Calculated properties

CH3COOH(aq) + SiF(NHSiH3)3(aq) → SiF(NHSiH3)2(OC(O)(CH3))(aq) + SiH3(NH2)(aq), 1 mol dm⁻³ in pure water, undissociated forms, no explicit solvent by LC-ωPBE-D3(BJ)/SMD//B3LYP-D4 (remark: checked against only a few measurements) => ΔG of reaction (25 °C) -4.5 kJ/mol
hydroxylated monoclinic HfO2(-111), with 2.3 terminal OH and 2.3 bridging OH per nm², band of the bend of CH bonded to two C and Ru (the 2nd highest in wavenumber of 6 such; one mode per cell) at the reacting site after the step O-H* + RuCp2 → O-Ru(C5H5)* + CpH, 1.3 nm² cell by rev-vdW-DF2 (remark: not checked against measurements; the product may have lower forms) => IR intensity per cell from the dynamic dipole normal to the surface 0.0 km/mol
the reaction SiH4* → SiH3* + H* on Si-terminated tetragonal MoSi2(112) precovered with 9.7 F per nm², 1.24 nm² cell by r2SCAN+rVV10//rev-vdW-DF2 (remark: the same calculation in rev-vdW-DF2 missed its lab check on clean surfaces' barriers; the surface itself rearranges; the barrier may be too high, as the path starts above the reactants' lowest state; the layer rearranges into a higher form than its reference, and a lower one may exist; may include a further rebuilding of the surface) => activation barrier relative to the adsorbed reactant 1.06 eV, reverse reaction barrier with respect to separately adsorbed products 1.19 eV
CHCCHCCF2 adsorbed on Al/Cu-terminated θ-CuAl2(101) by optB88-vdW//rev-vdW-DF2 (remark: the same calculation in rev-vdW-DF2 missed its lab check) => surface binding energy of the adsorbate, Eb (negative if bound) -3.18 eV, formation energy E_f with respect to gaseous CH4, HF and H2 7.86 eV